L21 MnNi2Sb was studied in GGA-PBEsol, where its lowest q = 0 optical phonon frequency ν_opt (minus sign if imaginary) equals 131.7 1/cm.

Within GGA-PBEsol, AlAsS4 (space group I-4) is found to have a lowest q = 0 optical phonon frequency ν_opt (minus sign if imaginary) of 86.86 1/cm, an average electronic part of the relative permittivity of 5.985, a long-wavelength index of refraction (isotropic average) of 2.446 and a linear birefringence (e-ray index minus o-ray index) of 0.063.

In5PAsSb3 (space group Imm2) was studied in GGA-PBEsol, where its lowest q = 0 optical phonon frequency ν_opt (minus sign if imaginary) equals 32.41 1/cm, its isotropic average of the lattice thermal conductivity tensor at 300 K equals 7.148 W m⁻¹ K⁻¹ and its average κL at 300 K (isotopically pure) equals 7.166 W m⁻¹ K⁻¹.

Within HSE, InGa2Al2As5 (space group I-4m2) (+3% strain applied along the [110] axis) is found to have a lowest q = 0 optical phonon frequency ν_opt (minus sign if imaginary) of 55.35 1/cm.

Ga3AlAs2Sb2 (space group Pmm2) ((100) in-plane biaxial strain of +1.6%) was studied in r²SCAN, where its lowest q = 0 optical phonon frequency ν_opt (minus sign if imaginary) equals 54.89 1/cm.

Within PET-MAD-S 1.6+D3(BJ) (machine-learned potential), In3GaN4 (space group Pm) is found to have a lowest q = 0 optical phonon frequency ν_opt (minus sign if imaginary) of 86.48 1/cm.

Within HSE, MgZn3Se4 (space group P-43m) is found to have a lowest q = 0 optical phonon frequency ν_opt (minus sign if imaginary) of 66.64 1/cm.

ScInN2 (space group Pmmn) was studied in GGA-PBEsol, where its lowest q = 0 optical phonon frequency ν_opt (minus sign if imaginary) equals 112.6 1/cm, its average electronic part of the relative permittivity equals 9.285, its isotropic average of the lattice thermal conductivity tensor at 300 K equals 11.61 W m⁻¹ K⁻¹, its average κL at 300 K (isotopically pure) equals 11.62 W m⁻¹ K⁻¹ and its long-wavelength index of refraction (isotropic average) equals 3.047.